crystal  symmetry  theory  result
monoclinic lithium cesium chromate  P2₁/c, no. 14  HSE06 with independent particles  V_d (HSE06 bands) 21.0; electronic contribution to the relative permittivity from HSE06 bands at the independent-particle level 3.30; HSE06 absorption coefficient at 193 nm 56.84 per μm
hexagonal dirubidium hexafluoromanganate  P6₃mc, no. 186  HSE06 with independent particles  V_d (HSE06 bands) 45.3; electronic contribution to the relative permittivity from HSE06 bands at the independent-particle level 2.26
rhombohedral MgCdO₂  R3̄m, no. 166  HSE06 with independent particles  V_d (HSE06 bands) 24.1; electronic contribution to the relative permittivity from HSE06 bands at the independent-particle level 3.77; HSE06 absorption coefficient at 193 nm 37.04 per μm
orthorhombic sodium metagallate  Pna2₁, no. 33  HSE06 with independent particles  V_d (HSE06 bands) 38.8; electronic contribution to the relative permittivity from HSE06 bands at the independent-particle level 2.67; HSE06 absorption coefficient at 193 nm 18.15 per μm
tetragonal tristrontium aluminate  I4/mmm, no. 139  HSE06 with independent particles  V_d (HSE06 bands) 48.0; electronic contribution to the relative permittivity from HSE06 bands at the independent-particle level 3.18; HSE06 absorption coefficient at 193 nm 12.71 per μm
rhombohedral BiFeO3  R3c  HSE06 with independent particles  V_d (HSE06 bands) 15.3; electronic contribution to the relative permittivity from HSE06 bands at the independent-particle level 5.73; HSE06 absorption coefficient at 193 nm 87.508 per μm
rhombohedral magnesium orthotellurate  R3̄, no. 148  HSE06 with independent particles  V_d (HSE06 bands) 54.1; electronic contribution to the relative permittivity from HSE06 bands at the independent-particle level 2.99; HSE06 absorption coefficient at 193 nm 13.95 per μm
tetragonal GdBiV₂O₈  I4̄m2, no. 119  HSE06 with independent particles  V_d (HSE06 bands) 24.5; electronic contribution to the relative permittivity from HSE06 bands at the independent-particle level 4.43; HSE06 absorption coefficient at 193 nm 62.78 per μm
Cs2NaCrCl6  Fm-3m  HSE06 with independent particles  V_d (HSE06 bands) 29.1; electronic contribution to the relative permittivity from HSE06 bands at the independent-particle level 2.99; HSE06 absorption coefficient at 193 nm 63.10 per μm
tetragonal Ag₂ZnSiS₄  I4̄, no. 82  HSE06 with independent particles  V_d (HSE06 bands) 16.7; electronic contribution to the relative permittivity from HSE06 bands at the independent-particle level 5.38; HSE06 absorption coefficient at 248 nm 41.71 per μm
cubic Rb₂AgScF₆  Fm3̄m, no. 225  HSE06 with independent particles  V_d (HSE06 bands) 77.6; electronic contribution to the relative permittivity from HSE06 bands at the independent-particle level 2.22